Calculated properties

When Cr6CSe2 (C2/m, monoclinic) (keeping the Ti6CSe2 lattice) is calculated with HSE (remark: doubtful), the net magnetization is 1.07 μB/atom.
When the Co-Pt-Cu compound CoPtCu5 (Cm, monoclinic) is calculated with r²SCAN, the net magnetization is 0.27 μB/atom.
We ran PBEsol+SOC on gadolinium(III) hydride (P63/mmc, hexagonal) (-2% biaxial strain parallel to (0001)) and found that its net magnetization is 1.74 μB/atom.
When USn3 (P4/mmm) is calculated with GGA-PBEsol, the net magnetization is 0.00 μB/atom.